DFT results

At the MACE-MPA-0 (machine-learned potential) level, NiCo5MoTa (space group P4/mmm) shows a volume of 11.9 Å³ per atom.